{"formula": "LiFeAs", "sg": "P4/nmm", "case": "(100) surface, 9.3 Å film", "xc": "DFT (PBEsol)", "remark": "doubtful", "mean distance to the nearest neighbour [Å]": 2.412, "distance between the film's outermost nuclei [Å]": 7.657, "shortest distance between two atoms [Å]": 2.255}
{"formula": "MoTiN₂", "sg": "P3̄m1, No. 164", "case": "(101̄0) facet, film 4.9 angstroms in thickness", "xc": "DFT (PBEsol)", "mean distance to the nearest neighbour [Å]": 2.032, "distance between the film's outermost nuclei [Å]": 3.647, "shortest distance between two atoms [Å]": 1.950}
{"formula": "Al₃Ni₂Rh", "sg": "C2/m, No. 12", "case": "(001) facet, film 12.4 angstroms in thickness", "xc": "DFT (PBEsol)", "mean distance to the nearest neighbour [Å]": 2.461, "distance between the film's outermost nuclei [Å]": 10.49, "shortest distance between two atoms [Å]": 2.386}
{"formula": "PbSn4", "sg": "I-4m2", "case": "(100) surface, 7.0 Å film", "xc": "DFT (PBEsol)", "mean distance to the nearest neighbour [Å]": 2.948, "distance between the film's outermost nuclei [Å]": 6.316, "shortest distance between two atoms [Å]": 2.855}
{"formula": "In2AlSbAs2", "sg": "P3m1", "case": "(11-20) surface, 6.6 Å film", "xc": "DFT (PBE)", "mean distance to the nearest neighbour [Å]": 2.604, "distance between the film's outermost nuclei [Å]": 5.325, "shortest distance between two atoms [Å]": 2.447}
{"formula": "InGa2P2As", "sg": "Imm2", "case": "(100) surface, 4.0 Å film", "xc": "DFT (PBE)", "mean distance to the nearest neighbour [Å]": 2.378, "distance between the film's outermost nuclei [Å]": 2.692, "shortest distance between two atoms [Å]": 2.313}
{"formula": "CdLa₂Si", "sg": "Amm2, No. 38", "case": "(010) facet, film 9.1 angstroms in thickness", "xc": "DFT (PBE)", "mean distance to the nearest neighbour [Å]": 2.908, "distance between the film's outermost nuclei [Å]": 6.842, "shortest distance between two atoms [Å]": 2.743}
{"formula": "WOS", "sg": "Cmmm, No. 65", "case": "(100) facet, film 13.8 angstroms in thickness", "xc": "DFT (PBEsol)", "mean distance to the nearest neighbour [Å]": 2.085, "distance between the film's outermost nuclei [Å]": 13.34, "shortest distance between two atoms [Å]": 1.854}
{"formula": "TiVCN", "sg": "P4/mmm", "case": "(110) surface, 4.1 Å film", "xc": "r2SCAN meta-GGA", "mean distance to the nearest neighbour [Å]": 2.001, "distance between the film's outermost nuclei [Å]": 2.231, "shortest distance between two atoms [Å]": 1.987}
{"formula": "Ga₂InN₃", "sg": "Cmc2₁, No. 36", "case": "(100) facet, film 14.9 angstroms in thickness", "xc": "DFT (PBEsol)", "mean distance to the nearest neighbour [Å]": 1.951, "distance between the film's outermost nuclei [Å]": 13.46, "shortest distance between two atoms [Å]": 1.836}
{"formula": "AlPd", "case": "film with its surfaces parallel to the (001) planes, ~7 Å thick, outermost Al replaced by Hf", "xc": "DFT (PBE)", "mean distance to the nearest neighbour [Å]": 2.573, "height between the outermost atoms [Å]": 6.126, "distance from a replaced site to the nearest atom of the rest of the film [Å]": 2.654}
{"formula": "hafnium titanate", "sg": "P4̄2₁m, No. 113", "case": "(100) facet, film 4.7 angstroms in thickness", "xc": "DFT (PBEsol)", "mean distance to the nearest neighbour [Å]": 1.855, "distance between the film's outermost nuclei [Å]": 4.243, "shortest distance between two atoms [Å]": 1.815}
{"formula": "CdZnNa₄S₄", "sg": "I222, No. 23", "case": "(001) facet, film 16.3 angstroms in thickness", "xc": "r2SCAN meta-GGA", "mean distance to the nearest neighbour [Å]": 2.549, "distance between the film's outermost nuclei [Å]": 13.78, "shortest distance between two atoms [Å]": 2.376}
{"formula": "B19 MoIr", "sg": "Pmma", "case": "(100) surface, 13.4 Å film", "xc": "DFT (PBE)", "mean distance to the nearest neighbour [Å]": 2.655, "distance between the film's outermost nuclei [Å]": 11.05, "shortest distance between two atoms [Å]": 2.628}
{"formula": "HfTiCN", "sg": "R3m, No. 160", "case": "(112̄0) facet, film 9.5 angstroms in thickness", "xc": "DFT (PBE)", "mean distance to the nearest neighbour [Å]": 2.099, "distance between the film's outermost nuclei [Å]": 7.894, "shortest distance between two atoms [Å]": 2.003}
{"formula": "Ba3LaAs2", "sg": "Immm", "case": "(100) surface, 9.3 Å film", "xc": "DFT (PBEsol)", "mean distance to the nearest neighbour [Å]": 3.127, "distance between the film's outermost nuclei [Å]": 7.739, "shortest distance between two atoms [Å]": 3.010}